Formula; Space group; Method; Total magnetic moment per atom [μ_B/atom]
ThPtIn; Pnma; r2SCAN; 0.00